Calculated properties

r2SCAN gives Mg on Hf's site next to Ti on Hf's site in HfZrO4 (space group Pc) (polar orthorhombic phase, Hf and Zr in alternate (001) planes, charge 0) (remark: such values missed their lab check) an O 1s XPS binding energy shift from the pristine host (initial-state approximation, one atom 1.0 Å away from the defect center) of 0.00 eV, an O 1s XPS binding energy shift from the pristine host (initial-state approximation, one atom 2.0 Å away from the defect center) of 2.05 eV, an O 1s XPS binding energy shift from the pristine host (initial-state approximation, one atom 2.3 Å away from the defect center) of 0.03 eV, an initial-state O 1s BE shift vs. pristine bulk (one atom at 2.7 Å from the defect center, lower-valued of 2 distinct environments there) of -0.46 eV, an O 1s BE(defective) − BE(pristine), initial state only, single atom, higher-valued of 2 kinds of site at 2.7 Å from the defect centre of -0.03 eV and an O 1s XPS binding energy shift from the pristine host (initial-state approximation, one atom 2.8 Å away from the defect center) of 0.38 eV.
r2SCAN predicts that the Ge_La–F_O pair in hexagonal La2O3 (defect charge +2, at the O position coordinated by 6 lanthanum atoms at 2.73 Å) (remark: such values missed their lab check) has an initial-state O 1s core-level shift (CLS) in binding energy vs. pristine bulk, mean over 2 atoms 1.8 Å from the defect centre of 1.16 eV, an O 1s XPS binding energy shift from the pristine host (initial-state approximation, one atom 3.1 Å away from the defect center) of 1.15 eV, an O 1s XPS binding energy shift from the pristine host (initial-state approximation, one atom 3.2 Å away from the defect center) of 1.05 eV, an initial-state O 1s core-level shift (CLS) in binding energy vs. pristine bulk, mean over 2 atoms 3.4 Å from the defect centre of 0.20 eV and an initial-state O 1s core-level shift (CLS) in binding energy vs. pristine bulk, mean over 2 atoms 4.3 Å from the defect centre of 0.14 eV.
r2SCAN gives the Cu_i–S_O pair in m-HfO2 (defect charge +1, O site with CN = 3, host d(O–Hf) = 2.04–2.14 Å) (remark: such values missed their lab check) an O 1s XPS binding energy shift from the pristine host (initial-state approximation, one atom 4.3 Å away from the defect center) of 0.48 eV.
r2SCAN gives the La_Zr–Ga_Zr pair in monoclinic ZrO2 (space group P21/c) (net charge -2 e) (remark: such values missed their lab check) an O 1s XPS binding energy shift from the pristine host (initial-state approximation, one atom 1.0 Å away from the defect center) of -0.81 eV, an O 1s XPS binding energy shift from the pristine host (initial-state approximation, one atom 2.1 Å away from the defect center) of -0.37 eV, an O 1s XPS binding energy shift from the pristine host (initial-state approximation, one atom 2.3 Å away from the defect center) of -0.35 eV, an O 1s XPS binding energy shift from the pristine host (initial-state approximation, one atom 2.7 Å away from the defect center) of -0.44 eV, an O 1s XPS binding energy shift from the pristine host (initial-state approximation, one atom 3.1 Å away from the defect center) of -0.54 eV and an initial-state O 1s BE shift vs. pristine bulk (one atom at 3.2 Å from the defect center, lower-valued of 2 distinct environments there) of -0.64 eV.